Formula; Symmetry; System; Functional; Surface energy [J m⁻²]
Nb3In; Pm-3n; (111) surface; DFT (r2SCAN); 2.00